Calculated properties

Calculations on Ga4CdP4S in R3m, No. 160 with PET-OMAD-S (machine-learned potential) yield a volume of 20.9 Å³/atom.

Calculations on Mg2RbKSb2 in P4mm, No. 99 with r²SCAN yield a volume of 33.1 Å³/atom.